Computed values

| Compound | Space group | Case | Method | Remark | Result |
|---|---|---|---|---|---|
| Ca2MnO3 | Immm | - | r²SCAN | - | magnetization M 0.00 μB per atom |
| IrPt5 | C2/m | at 4 GPa | r²SCAN | - | largest Pt–ligand distance in the first coordination shell 2.813 angstrom; relative volume change -1.339 % |
| Rh5Ni3 | I-4m2 | fixed Co5Ni3 cell | HSE | - | electronic density of states near the Fermi level (within about 0.2 eV) 0.992 states/eV per atom |
| CrSi2 | P4/mmm | - | r²SCAN | not the ground state | magnetization M 0.61 μB per atom |
| Zr4AlSiC2 | P-6m2 | - | r²SCAN | - | ΔHf -0.83 eV/atom |
| La4NiPdN4 | Cmmm | (001) biaxial strain, ε∥ = +3.6%, ε⊥ = 0 | GGA-PBEsol | - | electronic density of states near the Fermi level (within about 0.2 eV) 0.242 states/eV per atom; total energy per atom referenced to zero strain 37.00 meV per atom; mean in-plane normal stress in the tension-positive convention 9.005 GPa |
| C14H12CoN2O10 | P-1 | - | mTASK | - | magnetization M 0.08 μB per atom |
| ordered YGa0.5Al0.5N2 | C2/m | - | mTASK | - | computed band gap 2.14 eV |
| NiTi2Ge2 | C2/m | - | SevenNet-l3i5 (machine-learned potential) | - | average volume per atom 15.0 Å³ per atom |
| CoSn | Pm-3m | fixed CoAl cell | SevenNet-0 (machine-learned potential) | - | bulk modulus K 421 GPa |
| HoKSe2 | R-3m | - | r²SCAN | - | magnetization M 1.00 μB per atom |
| Y3Pd2Cd | P4/mmm | - | r2SCAN+rVV10 | doubtful: it includes the strain energy of another functional's geometry | ΔHf -0.74 eV/atom |